First-principles data

Pt$_2$CoFe$_9$ in No. 10, +3.6% shear deformation between [001] and [010]
functional: GGA-PBEsol
density of states within about 0.4 eV of the Fermi level: 0.830 states/eV per atom
spin polarisation near the Fermi level: -38.94 %
largest spin moment on one atom: 2.739 μB
energy relative to the unstrained cell: 5.485 meV/atom
shear stress: 4.036 GPa

MoNbS$_4$ in No. 164, (0001) in-plane biaxial strain of +1.6%
functional: GFN1-xTB (tight binding)
remark: doubtful: it relaxed to a cell whose proportions differ from the given one's by over 8%
density of states within about 0.4 eV of the Fermi level: 0.470 states/eV per atom
energy relative to the unstrained cell: 4.666 meV/atom
mean in-plane stress, positive in tension: 2.522 GPa

ZrHfAs$_4$ in No. 31, (100) in-plane biaxial strain of -3%
functional: rSCAN
density of states within about 0.4 eV of the Fermi level: 0.149 states/eV per atom

Pt$_7$Si$_4$ in No. 44, (100) in-plane biaxial strain of -0.5%
functional: WC
density of states within about 0.4 eV of the Fermi level: 0.319 states/eV per atom

In$_9$MgLa$_2$ in No. 164
functional: GGA-PBE
density of states within about 0.4 eV of the Fermi level: 0.510 states/eV per atom

ZrNbO$_4$ in No. 125
functional: GGA-PBE
remark: doubtful
density of states within about 0.4 eV of the Fermi level: 0.568 states/eV per atom

Pb3Ru2O7 in I4/mmm
functional: GGA-PBE
density of states within about 0.4 eV of the Fermi level: 0.526 states/eV per atom
spin polarisation near the Fermi level: 0.03 %

Mn$_2$OS in No. 166, AFM stacking of FM (10$\bar{1}$0) layers
functional: LDA
density of states within about 0.4 eV of the Fermi level: 0.489 states/eV per atom
largest spin moment on one atom: 4.252 μB
energy relative to the ferromagnetic start: 6.60 meV per Mn atom

Nb$_5$TiN$_6$ in No. 65
functional: LDA (VWN)
density of states within about 0.4 eV of the Fermi level: 0.475 states/eV per atom

MoWTaP$_3$ in No. 187
functional: GGA-PBE
density of states within about 0.4 eV of the Fermi level: 0.406 states/eV per atom

WV$_2$C$_3$ in No. 190
functional: LAK
density of states within about 0.4 eV of the Fermi level: 0.766 states/eV per atom

Zr$_2$Hf$_5$N$_7$ in No. 12, under 3 GPa pressure
functional: GGA-PBE
density of states within about 0.4 eV of the Fermi level: 0.304 states/eV per atom

Al$_9$Fe$_2$Ba in No. 191, -1.5% equibiaxial strain in (0001), other strain components zero
functional: GGA-PBE
remark: doubtful
density of states within about 0.4 eV of the Fermi level: 0.525 states/eV per atom

Si$_7$C$_6$Ge in No. 160, under 6 GPa pressure
functional: GFN1-xTB (tight binding)
density of states within about 0.4 eV of the Fermi level: 0.164 states/eV per atom

Pt$_8$GeSi$_7$ in No. 6
functional: GGA-PBEsol
density of states within about 0.4 eV of the Fermi level: 0.250 states/eV per atom

TaNb2Co3 in P4/mmm, no spin
functional: LDA
density of states within about 0.4 eV of the Fermi level: 1.083 states/eV per atom